trigonal Pr$_{2}$O$_{2}$Se(0001) deposited on cubic InP(111)B was studied in r²SCAN+rVV10, where its work of separation equals 0.959 J m⁻², its shortest film–substrate distance equals 2.02 Å and its interfacial dipole shift equals -0.237 eV. Within r²SCAN+rVV10, Immm Nb3B4(001) on Pm-3m CsPbCl3(110), fit 2 (remark: this method failed a lab check: work of separation) is found to have a work of separation of 1.47 J m⁻². the PbF$_{2}$(111)/Sb(0001) interface was studied in r²SCAN+rVV10 with HSE06 band edges, where its electron Schottky barrier equals 2.19 eV. the BeO(10−10)/Ru(0001) interface was studied in r²SCAN+rVV10, where its interfacial separation equals 2.37 Å. CoBe$_{3}$ [Fm-3m] was studied in r²SCAN+rVV10 (remark: the magnetic order is undecided), where its magnetic moment equals 0.00 μB per atom. Within r²SCAN+rVV10, I4/mmm NbPd3(112) on P-3m1 CaMg2Sb2(0001), fit 3 is found to have a shortest film–substrate distance of 2.60 Å and an interfacial dipole shift of 1.79 eV. the rock salt-structured TaN(110)/Ag(111) interface was studied in r²SCAN+rVV10, where its interfacial separation equals 2.37 Å. Within a dielectric-dependent hybrid+SOC, the β-Al0.75In0.5Ga0.75O3–β-Ga1.5Al0.5O3 heterointerface, (010) orientation, at the in-plane lattice constant of β-Ga1.5Al0.5O3 (remark: this method failed a lab check: barrier for holes) is found to have a ΔE$_{v}$ (β-Al0.75In0.5Ga0.75O3 relative to β-Ga1.5Al0.5O3) of 0.0391 eV. Within r²SCAN+rVV10, the SrO-terminated SrTiO$_{3}$(001)/Pd(001) interface is found to have an interfacial separation of 2.38 Å. Within r²SCAN+rVV10, I4/mmm In(110) on Fm-3m ScAs(100), fit 2 is found to have a work of separation of 0.888 J m⁻², a shortest film–substrate distance of 2.82 Å and a ΔΦ (In relative to ScAs) of -0.296 eV. Within HSE06 with r²SCAN's spin-orbit shift, 1L-MgPSe$_{3}$/1L-GaS is found to have a calculated bandgap of GaS of 3.30 eV and a calculated bandgap of MgPSe$_{3}$ of 3.04 eV. Within r²SCAN+rVV10 with HSE06 band edges, a monoclinic TiS$_{3}$(10-1)/cubic CdTe(110) heterostructure is found to have a ΔE$_{v}$ (TiS$_{3}$ relative to CdTe) of -0.106 eV and a ΔE$_{c}$ (TiS$_{3}$ relative to CdTe) of -0.311 eV. Within r²SCAN+rVV10, Fm-3m Au(111) on F-43m YNiSb(110) (remark: this method failed a lab check: work of separation) is found to have a work of separation of 2.18 J m⁻². P-3m1 Ho2O2Se(0001) on P63/mmc MoS2(0001) was studied in r²SCAN+rVV10, where its work of separation equals 0.364 J m⁻², its shortest film–substrate distance equals 3.06 Å and its interfacial dipole shift equals -0.0546 eV. bcc Na(110) deposited on SiC(110) (F-43m) was studied in r²SCAN+rVV10, where its shortest film–substrate distance equals 2.43 Å and its interfacial dipole shift equals -1.86 eV. Within r²SCAN+rVV10 with HSE06 band edges, Fm-3m LiBr(100) on F-43m GaAs(110) is found to have a ΔE$_{v}$ (LiBr relative to GaAs) of -2.70 eV and a ΔE$_{c}$ (LiBr relative to GaAs) of 2.13 eV. Within r²SCAN+rVV10, PuBr3-type DyCl$_{3}$(021) deposited on hexagonal MoSe$_{2}$(0001) is found to have a work of separation of 0.136 J m⁻², a shortest film–substrate distance of 3.34 Å and an interfacial dipole shift of -0.0518 eV. α-Pt$_{2}$Si(112) deposited on monoclinic Cu$_{2}$SiSe$_{3}$(010) was studied in r²SCAN+rVV10, where its shortest film–substrate distance equals 2.35 Å and its interfacial dipole shift equals 0.631 eV. Within r²SCAN+rVV10, tetragonal Cu$_{2}$HgSiTe$_{4}$(001) deposited on PbFCl-type BaHCl(001) is found to have a work of separation of 0.385 J m⁻², a shortest film–substrate distance of 2.39 Å and an interfacial dipole shift of 0.411 eV. Within r²SCAN+rVV10 with HSE06 band edges, F-43m HfPdSn(110) on R-3m KPrS2(10-14) (remark: 4f levels left out) is found to have a ΔE$_{v}$ (HfPdSn relative to KPrS$_{2}$) of 2.21 eV and a ΔE$_{c}$ (HfPdSn relative to KPrS$_{2}$) of -0.284 eV. RbOCN [Ima2] was studied in TASK, where its calculated difference between the minimum direct gap and the fundamental gap with the TASK functional equals 0.07 eV. Fm-3m NbN(100) on Fm-3m NbC(100) was studied in r²SCAN+rVV10, where its work of separation equals 3.39 J m⁻², its shortest film–substrate distance equals 2.18 Å and its ΔΦ (NbN relative to NbC) equals -0.472 eV. the tetragonal TiAlN$_{2}$(001) [rock salt (100)]/rhombohedral ZnTiO$_{3}$(10-14) contact was studied in r²SCAN+rVV10 with HSE06 band edges (remark: this method failed a lab check: a barrier's change between two metals on one substrate), where its electron Schottky barrier equals 0.582 eV and its hole Schottky barrier equals 4.18 eV. Within r²SCAN+rVV10, tetragonal MnPd(001) deposited on tetragonal Ba$_{2}$SnO$_{4}$(001) is found to have a shortest film–substrate distance of 3.48 Å and an interfacial dipole shift of 1.40 eV. Within r²SCAN+rVV10 with HSE06 band edges, PtS2 on HfS2 (remark: this method failed a lab check: barrier for holes) is found to have a ΔE$_{v}$ (HfS$_{2}$ relative to PtS$_{2}$) of 0.0331 eV. Within HSE06 with r²SCAN's spin-orbit shift, YOBr on WSe2 is found to have a calculated bandgap of WSe$_{2}$ of 1.72 eV and a calculated bandgap of YOBr of 5.89 eV. a monoclinic ZrO$_{2}$(11-1)/orthorhombic Ag$_{3}$PS$_{4}$(100) heterostructure, lattice match 2 was studied in r²SCAN+rVV10 with HSE06 band edges, where its ΔE$_{v}$ (ZrO$_{2}$ relative to Ag$_{3}$PS$_{4}$) equals -1.44 eV and its ΔE$_{c}$ (ZrO$_{2}$ relative to Ag$_{3}$PS$_{4}$) equals 1.46 eV. Within r²SCAN+rVV10, hexagonal YGa$_{2}$(10-11) deposited on γ-AgI(110) is found to have a shortest film–substrate distance of 2.53 Å and an interfacial dipole shift of -0.377 eV. trigonal CaZn$_{2}$P$_{2}$(0001) deposited on cubic GaAs(111)A, lattice match 2 was studied in r²SCAN+rVV10, where its work of separation equals 0.952 J m⁻², its shortest film–substrate distance equals 2.56 Å and its interfacial dipole shift equals 0.0964 eV. orthorhombic CrSBr(001) deposited on cubic InP(110) was studied in r²SCAN+rVV10, where its work of separation equals 0.185 J m⁻², its shortest film–substrate distance equals 3.70 Å and its interfacial dipole shift equals 0.134 eV. a cubic AlAs(110)/cubic NaF(100) heterostructure was studied in r²SCAN+rVV10 with HSE06 band edges, where its ΔE$_{v}$ (AlAs relative to NaF) equals 4.73 eV and its ΔE$_{c}$ (AlAs relative to NaF) equals -2.13 eV. Within a dielectric-dependent hybrid+SOC, β-In0.25Ga1.75O3/β-Al0.25Ga1.75O3 on β-In0.25Ga1.75O3(−201) is found to have a ΔE$_{c}$ (β-Al$_{0.25}$Ga$_{1.75}$O$_{3}$ relative to β-In$_{0.25}$Ga$_{1.75}$O$_{3}$) of 0.139 eV, a calculated bandgap of β-In$_{0.25}$Ga$_{1.75}$O$_{3}$ of 4.76 eV and a calculated bandgap of β-Al$_{0.25}$Ga$_{1.75}$O$_{3}$ of 4.97 eV.